Simulation summary

Calculations on the elementary step SiCl₃F* → SiCl₂F* + Cl* at the Ni/Si-terminated (111) surface of NiSi with RPBE//rev-vdW-DF2 yield a transition-state energy relative to the gas-phase reactant of 0.97 eV.